First-principles data

H atom trapped in an O vacancy in amorphous In-Ga-Sn-Zn oxide (In:Ga:Sn:Zn = 2:1:1:2), sample size 12 (sites that can act as electron traps), Fermi level at EC / HSE06 hybrid DFT (remark: a learned potential made the glass; not checked against measurements) / share of sites most stable in charge state +1: 100 %
H interstitial in amorphous In-Ga-Sn-O (In:Ga:Sn = 1:1:1), sample size 12 (sites that can act as electron traps), Fermi level at EC / HSE06 hybrid DFT (remark: a learned potential made the glass; not checked against measurements) / share of sites most stable in charge state +1: 100 %
V_OH defect (one H inside an O vacancy) in a-In-Sn-Zn-O with In:Sn:Zn = 1:1:1, sample size 12 (sites that can act as electron traps), Fermi level at EC / DD-PBE0 (remark: a learned potential made the glass; not checked against measurements) / share of sites most stable in charge state +1: 92 % / share of sites most stable in charge state -1: 8 %
single H substituting for one O in amorphous In–Sn oxide of composition In:Sn = 1:1, sample size 5 (sites that can act as electron traps), Fermi level at EC / HSE06 hybrid DFT (remark: a learned potential made the glass; not checked against measurements) / share of sites most stable in charge state +1: 100 %